Simulation summary

[r²SCAN on r²SCAN+rVV10 geometries] amorphous Nb2O5, one He atom, at one cell's bottleneck, in a ring of 6 Nb and 6 O atoms, centred 1.99 Å from the nearest atom of the undisturbed glass, closest contact He to O 2.20 Å (remark: not checked against measurements; a learned potential made the glass): barrier to permeation (highest point of the easiest path through the glass, relative to the free gas) = 0.63 eV, barrier to diffusion (highest point of the easiest path through the glass, relative to the lowest site) = 0.58 eV
[PBE0-D3(BJ)//ωB97X-D3(BJ)] gas-phase dissociation ZrCl4(NCMe) → ZrCl3(NCMe) + Cl, NCMe: acetonitrile (remark: not checked against measurements): bond dissociation energy at 0 K = 4.58 eV
[HSE06] α-quartz SiO2 (P3221), Ga on Si's site, charge 0, spin 1/2, about C1 symmetry, nucleus: O with 1 Si at 1.60 Å and 1 Ga at 1.77 Å, 2.79 Å from the atom with the most spin (remark: HSE06, which gave the structure, may spread the hole too far): principal ¹⁷O hyperfine value (smallest in size) = -0.87 MHz, principal ¹⁷O hyperfine value (middle in size) = -0.99 MHz, principal ¹⁷O hyperfine value (largest in size) = -23.8 MHz, core-polarization part of the isotropic ¹⁷O hyperfine coupling = 6.05 MHz
[HSE06-D3(BJ)//r²SCAN+rVV10] bare bixbyite Sc₂O₃(111) surface, reaction Sc(acac)3* + 3 H* (on O) → Sc vacancy holding 3 H + Sc(acac)3(g) at a top Sc atom (originally bonded to 5 O), periodic surface cell, 1.67 nm² in area (remark: not checked against measurements; a state may be metastable; the last uptake includes an O atom's return to its site): desorption energy of the etch product = 3.77 eV
[r2SCAN] amorphous In-Zn oxide (In:Zn = 1:5), In atom (neighbours O at 2.09, 2.13, 2.16, 2.19 and 2.24 Å; nearest metal Zn at 2.97 Å; 3.26 Å from the defect) at interstitial H (charge 0; as H on metal; nearest metals Zn at 1.6 Å, Zn at 1.8 Å, In at 2.7 Å, Zn at 2.9 Å and Zn at 2.9 Å) (remark: a learned potential made the glass; the structure isn't a minimum in HSE06; this form is never the stable one in HSE06): net s spin on the atom (in its PAW sphere) = -0.002 electrons, net p spin on the atom (in its PAW sphere) = -0.002 electrons, net d spin on the atom (in its PAW sphere) = 0.000 electrons
[ωB97M-V/C-PCM//B3LYP-D4 with no outer waters] formation of [Zr(C₂O₄)₂(H₂O)₄] and H₂O from [Zr(C₂O₄)(OH)₂(H₂O)₃] and C₂H₂O₄ in aqueous solution, ligand, in any protonation state: oxalate (remark: not checked against measurements, and ωB97M-V/SMD's mean absolute error on binding constants is 8.1 log units): log10 of the equilibrium constant at 25 °C = 6.8
[scalar-relativistic PBE0] an isolated pair of neutral Al and Ni atoms, lowest electronic state found, head-on collision, by centre-of-mass energy (remark: not checked against measurements): distance of closest approach (at 1 eV) = 1.632 Å, distance of closest approach (at 3 eV) = 1.522 Å, distance of closest approach (at 10 eV) = 1.327 Å, distance of closest approach (at 30 eV) = 1.109 Å, distance of closest approach (at 100 eV) = 0.873 Å, distance of closest approach (at 300 eV) = 0.662 Å
[PBE0-D3(BJ)] the gas-phase reaction SiF3I → SiF3 + I: bond dissociation enthalpy at 298 K = 320.7 kJ/mol, reaction entropy at 298 K and 1 bar = 135 J/(mol K)
[HSE06-D3(BJ)//r²SCAN+rVV10] amorphous Al2O3 with 7.2 F per nm², reaction Al(C2H5)* + 2 F* → Al vacancy + AlF2(C2H5)(g) at a top Al atom (originally bonded to 2 O and 2 F), 1.11 nm² cell (remark: not checked against measurements; one patch of a glass that a learned potential made; the surface is metastable, as it has a lower form): desorption energy of the etch product = 3.16 eV
[harmonic transition-state theory on optB88-vdW//rev-vdW-DF2] the reaction MoOBr3* → MoOBr2* + Br* on Mo(110) precovered with 8.9 C per nm², 1.12 nm² cell (remark: the same calculation in rev-vdW-DF2 missed its lab check on clean surfaces' barriers; the surface itself rearranges; an adsorbed state may be short-lived; the layer has a lower arrangement that the search missed; may include a further rebuilding of the surface): log10 of the forward rate constant in s⁻¹ (200 °C) = 12.4, log10 of the forward rate constant in s⁻¹ (300 °C) = 12.4, log10 of the forward rate constant in s⁻¹ (400 °C) = 12.4
[transition-state theory on optB88-vdW//r²SCAN+rVV10] clean (0001) facet of Ru, reaction MoO2Cl2 → MoO2Cl2* (between the inhibitors) at a full inhibitor layer of ethanol (bound by EtOH → C2H5O* + ½ H2; 5.7 per nm²), less one molecule per cell,, 1.57 nm² slab cell, gas phase at 10 Pa (remark: not checked against measurements; from a constrained structure, not a true saddle; the adsorbed precursor is ionized, so this holds only at about one per cell; the inhibitors move aside, over an unknown barrier; the top may be a constrained point on the way into the layer; with estimated vibrations): log10 of the rate constant of the reaction from the adsorbed state in s⁻¹ (400 °C) = 12.2
[r²SCAN ΔSCF on r²SCAN+rVV10 geometries] Ir(111)-(2×2) with 0.25 ML of O in fcc sites, N atom (bonded to 3 C, and to Ir of the surface) of intact adsorbed NMe3, adsorbed at an areal density of 0.98/nm² (remark: its lab check passed, but had no case like this): core-level N 1s binding energy (from the Fermi level, calibrated to one measured line) = 399.74 eV
[scalar-relativistic MP2] free pair of neutral bromine and barium atoms, spin-polarized (unrestricted), lowest state found (remark: less sure, as one determinant describes the pair poorly; unlike r2SCAN's): net number of unpaired spins (1.4 Å apart) = 1
[CCSD(T)//ωB97X-D3(BJ)] dissociative (e, 2e) ionisation of an isolated Ni(allyl) molecule into a singly charged nickel cation and neutral allyl (remark: not checked against measurements; a large triples correction): thermochemical threshold energy at 0 K = 9.90 eV
[HSE06 (relaxed in HSE06) + transition-state theory with r²SCAN prefactors] H_i in a-Ga-Zn-O (Ga:Zn = 2:1) (remark: a learned potential made the glass; the activation energy is too high, to judge by measurements): standard deviation over samples of the activation energy of the defect's diffusivity (charge +1, 100 to 400 °C) = 0.11 eV
[r²SCAN+rVV10] Nb adatom on freestanding h-BN (monolayer) with a four-atom pore, made by removing one N and its three neighbours, with each of the 6 rim atoms capped by a single H, adsorbed state, relaxed: Bader charge of Nb = 0.20 e, Hirshfeld moment of Nb = 4.25 μB, net spin moment = 5 μB, shortest Nb-N distance = 2.36 Å, shortest Nb-B distance = 2.61 Å